First-principles data

We ran RPA@r2SCAN on cubic Mg2AlNbO6 in Fm-3m and found that its ΔHf is -2.63 eV atom⁻¹.
When Ba7Y3O2 in Cmmm is calculated with DFT-r2SCAN (remark: doubtful: it includes the strain energy of another functional's geometry), the ΔHf is -0.64 eV atom⁻¹.
When rhombohedral CaInAsSe in R3m is calculated with DFT-r2SCAN, the ΔHf is -1.09 eV atom⁻¹.
When Ti3Au2In in P4/mmm is calculated with DFT-HSE06 (remark: doubtful), the ΔHf is -0.37 eV atom⁻¹.
We ran OFR2 on Ga7P3AsSb3 in Imm2 (remark: doubtful: it includes the strain energy of another functional's geometry) and found that its ΔHf is 0.03 eV atom⁻¹.
When trigonal In3Al3P2As4 in P3m1 is calculated with optB88-vdW, the ΔHf is -0.40 eV atom⁻¹.
We ran DFT-PBEsol on orthorhombic Ni3AgCuAl3 in Pmm2 and found that its ΔHf is -0.26 eV atom⁻¹.
When trigonal GeIn4STe6 in P-3m1 is calculated with rev-vdW-DF2, the ΔHf is -0.24 eV atom⁻¹.
We ran SevenNet-l3i5 (machine-learned potential) on trigonal Pb3H4Br2 in P-3m1 and found that its ΔHf is 0.08 eV atom⁻¹.
We ran DFT-HSE06 on Pd6BBi2 in Fm-3m and found that its ΔHf is -0.41 eV atom⁻¹.
We ran DFT-r2SCAN on In4SnSb2Se in I-42m and found that its ΔHf is -0.27 eV atom⁻¹.
When Ge6S2SeTe3 in Pmmm is calculated with DFT-PBEsol, the ΔHf is -0.10 eV atom⁻¹.
When tetragonal W3Ge4 in I4/mmm is calculated with DFT-HSE06, the ΔHf is 0.07 eV atom⁻¹.
When monoclinic SnSi5N8 in Pm is calculated with DFT (LDA) (remark: doubtful: it includes the strain energy of another functional's geometry), the ΔHf is -1.17 eV atom⁻¹.
We ran DFT-HSE06 on tetragonal CaNbNO2 in I4/mcm (remark: doubtful: it includes the strain energy of another functional's geometry) and found that its ΔHf is -2.37 eV atom⁻¹.
When rhombohedral HfNbMoS6 in R3 is calculated with DFT (LDA) (remark: not the ground state; doubtful: it includes the strain energy of another functional's geometry), the ΔHf is -1.14 eV atom⁻¹.
We ran LAK on rhombohedral SrLa2HfO6 in R-3 (remark: doubtful: it includes the strain energy of another functional's geometry) and found that its ΔHf is -3.69 eV atom⁻¹.
When tetragonal CaCoNiSi2 in I-4m2 is calculated with DFT-r2SCAN (remark: doubtful: a missing or small moment may come from starting with too little spin, or none), the ΔHf is -0.58 eV atom⁻¹.
When AgIn3P2Se2 in P-4m2 is calculated with MACE-MPA-0 (machine-learned potential), the ΔHf is -0.32 eV atom⁻¹.
We ran DFT-HSE06 on Y4SeTe2 in R-3m and found that its ΔHf is -1.43 eV atom⁻¹.
When Y2TaNbSn2 in P-4m2 is calculated with DFT-PBEsol, the ΔHf is -0.47 eV atom⁻¹.
We ran DFT-PBEsol on Ba2Tl2O5 in Ima2 and found that its ΔHf is -1.69 eV atom⁻¹.
We ran DFT-r2SCAN on tetragonal Pt2Ni2CuRu3 in I4mm and found that its ΔHf is 0.13 eV atom⁻¹.
We ran DFT-HSE06 on trigonal Ca2MnZnO2SeS in P3m1 and found that its ΔHf is -2.01 eV atom⁻¹.